Computed values

When CaZn2GaAl (I-4m2) is calculated with r2SCAN, the σ_abs/V for a small spherical nanoparticle in water at λ = 400–700 nm is 13 μm²/μm³ and the σ_abs/V for a small spherical nanoparticle in water at λ = 700–1350 nm is 7.3 μm²/μm³.

When Zr3Ta2Ge3 (P63/mcm) is calculated with r2SCAN, the σ_abs/V for a small spherical nanoparticle in water at λ = 400–700 nm is 13 μm²/μm³ and the σ_abs/V for a small spherical nanoparticle in water at λ = 700–1350 nm is 4.3 μm²/μm³.

We ran r2SCAN+rVV10 on CaLa4P5 (Immm) and found that its σ_abs/V for a small spherical nanoparticle in water at λ = 400–700 nm is 13 μm²/μm³ and its σ_abs/V for a small spherical nanoparticle in water at λ = 700–1350 nm is 9.0 μm²/μm³.

We ran r2SCAN+rVV10 on Ni2PtSe6 (C2/m) and found that its σ_abs/V for a small spherical nanoparticle in water at λ = 400–700 nm is 16 μm²/μm³ and its σ_abs/V for a small spherical nanoparticle in water at λ = 700–1350 nm is 5.0 μm²/μm³.

When YMgPd4Al2 (R-3m) is calculated with r2SCAN, the σ_abs/V for a small spherical nanoparticle in water at λ = 400–700 nm is 33 μm²/μm³ and the σ_abs/V for a small spherical nanoparticle in water at λ = 700–1350 nm is 3.1 μm²/μm³.

When La2MgRh3P4 (P-4m2) is calculated with r2SCAN, the σ_abs/V for a small spherical nanoparticle in water at λ = 400–700 nm is 16 μm²/μm³ and the σ_abs/V for a small spherical nanoparticle in water at λ = 700–1350 nm is 8.6 μm²/μm³.

When Sc5CoIn4 (P4/mmm) is calculated with r2SCAN, the σ_abs/V for a small spherical nanoparticle in water at λ = 400–700 nm is 14 μm²/μm³ and the σ_abs/V for a small spherical nanoparticle in water at λ = 700–1350 nm is 7.0 μm²/μm³.

We ran r2SCAN on Zr2Rh6C (Fm-3m) and found that its σ_abs/V for a small spherical nanoparticle in water at λ = 400–700 nm is 7.7 μm²/μm³ and its σ_abs/V for a small spherical nanoparticle in water at λ = 700–1350 nm is 4.1 μm²/μm³.

When Sc2Mo3Si4 (P21/c) is calculated with r2SCAN, the σ_abs/V for a small spherical nanoparticle in water at λ = 400–700 nm is 13 μm²/μm³ and the σ_abs/V for a small spherical nanoparticle in water at λ = 700–1350 nm is 4.6 μm²/μm³.

We ran r2SCAN on alpha-Dy and found that its σ_abs/V for a small spherical nanoparticle in water at λ = 400–700 nm is 16 μm²/μm³ and its σ_abs/V for a small spherical nanoparticle in water at λ = 700–1350 nm is 5.4 μm²/μm³.

When Ti3ZnB4 (Pmmm) is calculated with r2SCAN, the σ_abs/V for a small spherical nanoparticle in water at λ = 400–700 nm is 13 μm²/μm³ and the σ_abs/V for a small spherical nanoparticle in water at λ = 700–1350 nm is 4.5 μm²/μm³.

When La4IrPtSe2 (P2/m) is calculated with r2SCAN+rVV10, the σ_abs/V for a small spherical nanoparticle in water at λ = 400–700 nm is 8.4 μm²/μm³ and the σ_abs/V for a small spherical nanoparticle in water at λ = 700–1350 nm is 13 μm²/μm³.

When Y3MoB7 (Cmcm) is calculated with r2SCAN, the σ_abs/V for a small spherical nanoparticle in water at λ = 400–700 nm is 13 μm²/μm³ and the σ_abs/V for a small spherical nanoparticle in water at λ = 700–1350 nm is 6.3 μm²/μm³.

We ran r2SCAN on HfTi2C3 (P-3m1) and found that its σ_abs/V for a small spherical nanoparticle in water at λ = 400–700 nm is 13 μm²/μm³ and its σ_abs/V for a small spherical nanoparticle in water at λ = 700–1350 nm is 6.2 μm²/μm³.

When Nb3Rh2Ir (P4/mmm) is calculated with r2SCAN, the σ_abs/V for a small spherical nanoparticle in water at λ = 400–700 nm is 9.1 μm²/μm³ and the σ_abs/V for a small spherical nanoparticle in water at λ = 700–1350 nm is 5.3 μm²/μm³.

When Y2Rh5InSi2 (P4/mbm) is calculated with r2SCAN, the σ_abs/V for a small spherical nanoparticle in water at λ = 400–700 nm is 19 μm²/μm³ and the σ_abs/V for a small spherical nanoparticle in water at λ = 700–1350 nm is 4.8 μm²/μm³.

When LaMg5In7 (Imm2) is calculated with r2SCAN, the σ_abs/V for a small spherical nanoparticle in water at λ = 400–700 nm is 9.1 μm²/μm³ and the σ_abs/V for a small spherical nanoparticle in water at λ = 700–1350 nm is 2.7 μm²/μm³.

We ran r2SCAN on Ni3CuZn2 (P4/mmm) and found that its σ_abs/V for a small spherical nanoparticle in water at λ = 400–700 nm is 25 μm²/μm³ and its σ_abs/V for a small spherical nanoparticle in water at λ = 700–1350 nm is 4.4 μm²/μm³.

When HfZr3CN3 (Pm-3m) is calculated with r2SCAN, the σ_abs/V for a small spherical nanoparticle in water at λ = 400–700 nm is 45 μm²/μm³ and the σ_abs/V for a small spherical nanoparticle in water at λ = 700–1350 nm is 1.9 μm²/μm³.

We ran r2SCAN on Pt5GaP (P4/mmm) and found that its σ_abs/V for a small spherical nanoparticle in water at λ = 400–700 nm is 10 μm²/μm³ and its σ_abs/V for a small spherical nanoparticle in water at λ = 700–1350 nm is 2.2 μm²/μm³.

When K2NiF4-type Sr2FeO4 is calculated with r2SCAN+U, the σ_abs/V for a small spherical nanoparticle in water at λ = 400–700 nm is 8.6 μm²/μm³ and the σ_abs/V for a small spherical nanoparticle in water at λ = 700–1350 nm is 15 μm²/μm³.

We ran r2SCAN+rVV10 on Ba2Rh2Sb (C2/c) and found that its σ_abs/V for a small spherical nanoparticle in water at λ = 400–700 nm is 17 μm²/μm³ and its σ_abs/V for a small spherical nanoparticle in water at λ = 700–1350 nm is 4.7 μm²/μm³.

We ran r2SCAN on Hf2TiNi3 (Pmmn) and found that its σ_abs/V for a small spherical nanoparticle in water at λ = 400–700 nm is 13 μm²/μm³ and its σ_abs/V for a small spherical nanoparticle in water at λ = 700–1350 nm is 5.2 μm²/μm³.

When MgV2Ru3 (P4/mmm) is calculated with r2SCAN, the σ_abs/V for a small spherical nanoparticle in water at λ = 400–700 nm is 6.8 μm²/μm³ and the σ_abs/V for a small spherical nanoparticle in water at λ = 700–1350 nm is 2.3 μm²/μm³.